formula, symmetry, case, theory, surface energy [J/m²]
(31-2) AsSe2 surface, C2/m, -, r2SCAN+D4, 0.17
(0001) vanadium aluminium carbide MAX phase surface, -, -, DFT (r2SCAN), 2.50
(110) Tl2AsSe surface, P4/mmm, -, DFT (r2SCAN), 0.26
zirconium germanide (Zr3Ge), P4_2/n, (110)-oriented surface, DFT (r2SCAN), 1.71
Hf3Si, P42/n, (201) surface, DFT (r2SCAN), 2.21
Ru-Ir compound RuIr2, Immm, (051)-oriented surface, DFT (r2SCAN), 2.92
strontium tantalum selenide (SrTaSe3), P6_3/mmc, (10-10)-oriented surface, r2SCAN+rVV10, 0.28
tungsten manganese boride (WMn2B4), Immm, (110)-oriented surface, DFT (r2SCAN), 2.04
Rh3Ge4, Pnma, (100) surface, DFT (r2SCAN), 1.36
scandium titanium arsenide (ScTiAs2), P4/mmm, (001)-oriented surface, DFT (r2SCAN), 0.70
nickel rhodium silicide (Ni7RhSi16), Fm-3m, "(311)-oriented surface, no spin", DFT (r2SCAN), 1.47
Y16Mo15O44(AsO4), P-1, (121) surface, r2SCAN+U, 1.51
Zr-Ta-Fe-Al compound Zr2TaFe8Al, R3m, (01-12)-oriented surface, DFT (r2SCAN), 2.49
Nb2GeC MAX phase, P63/mmc, (10-11) surface, DFT (r2SCAN), 2.15
lanthanum zirconium oxide (La2ZrO5), Pnma, (101)-oriented surface, DFT (r2SCAN), 0.88
Zr-Nb-Ga compound Zr4NbGa3, I4/mcm, (111)-oriented surface, DFT (r2SCAN), 1.92
niobium vanadium carbide (NbV2C2), R-3m, (0001)-oriented surface, DFT (r2SCAN), 2.28
(001) Hf15AuC8N8 surface, P1, -, DFT (r2SCAN), 1.97
(110) Li3Zn2SbO6 surface, C2/m, -, DFT (r2SCAN), 0.98
WGe2 (tungsten digermanide), P6_222, (11-21)-oriented surface, DFT (r2SCAN), 1.06
(10-1) K8Ag8Bi7AlCl40 surface, P-1, -, DFT (r2SCAN), 0.14
(10-10) Ta5Si3N surface, P6_3/mcm, -, DFT (r2SCAN), 2.48
Y-Cu-Ag compound Y6Cu2Ag, Immm, (110)-oriented surface, r2SCAN+rVV10, 1.19
titanium zinc nitride (Ti3Zn3N), Fd-3m, (311)-oriented surface, DFT (r2SCAN), 2.09
Tl-Pb-Bi compound Tl2PbBi, P4mm, "(001)-oriented surface, another cut", DFT (PBEsol), 0.34
(001) Ni2Te3O8 surface, C2/c, -, DFT (r2SCAN), 0.51
Tm-Pd-Ga compound TmPdGa2, Cmcm, (010)-oriented surface, DFT (r2SCAN), 1.28
In6S7, P21/m, (001) surface, r2SCAN+rVV10, 0.39
bytízite (Cu3SbSe3), -, (230)-oriented surface, DFT (r2SCAN), 0.29
barium bismuth magnesium oxide (Ba4Bi3MgO12), Im-3m, (310)-oriented surface, DFT (r2SCAN), 0.91
cubic perovskite BaNbO3, Pm-3m, (211) surface, DFT (r2SCAN), 1.49
potassium zinc selenide (K2Zn3Se4), Ibam, (010)-oriented surface, r2SCAN+rVV10, 0.45